DFT results

* Ti₆NbV₇S₂₆ (space group P3̄, No. 147): DFT-r2SCAN mean atomic volume 19 Å³/atom
* Mg4As2Te (space group P63/mmc): DFT-r2SCAN mean atomic volume 23 Å³/atom
* CuTi₅TaO₁₃ (space group Cm, No. 8): the study of doping limits (r2SCAN, against HSE06's band edges) E_CBM − E_pin for n-type doping 1.53 eV
* Li₃Ba₃CuZnGe₂SiS₁₂ (space group P1, No. 1): DFT-r2SCAN magnetic moment 0.0 μ_B/atom